Within BEEF-vdW, InAl2BSb4 in Amm2 is found to have a density of states within about 0.2 eV of the Fermi level of 0.069 states/eV per atom.

Ag3TaSe4 in P-43m, No. 215 was studied in PET-MAD-S 1.6+D3(BJ) (machine-learned potential), where its formation energy equals -0.41 eV per atom.

Within LDA, stannite Cu2CdSnSe4 in I-42m, No. 121 (remark: without LO-TO splitting) is found to have a highest zone-center phonon frequency of 228 cm⁻¹.

LaPtCuGa in R3m, No. 160 was studied in vdW-DF-cx, where its density of states within about 0.2 eV of the Fermi level equals 0.581 states/eV per atom and its mean Fermi velocity equals 5.081 10⁵ m/s.

CdPbSnS3 in Pmn2_1, No. 31 was studied in PBEsol, where its volume equals 23.1 Å³ per atom.

Ag2PtPd in P4/mmm was studied in r2SCAN+rVV10, where its formation energy equals -0.02 eV per atom.

Within HSE06, HfWSe2Te2 in P3m1 (remark: doubtful: it includes the strain energy of another functional's geometry) is found to have a formation energy of -0.64 eV per atom.

Ti3Cu2NiGaAl2 in Amm2 was studied in r²SCAN, where its density of states within about 0.2 eV of the Fermi level equals 0.569 states/eV per atom.

Within rVV10, Sb4Se4BrCl3 in Cm is found to have a bulk modulus of 28 GPa.

AgCuO2 in Pmmm, No. 47 was studied in WC, where its formation energy equals -0.38 eV per atom.

Within PBEsol, Ga2AlBP4 in Amm2, No. 38 (uniaxial strain ∥ [010]: -3%) (remark: doubtful) is found to have a static dielectric constant of 12.1.

Within PBEsol, Ti5Cu in Cmmm, No. 65 is found to have a formation energy of 0.02 eV per atom.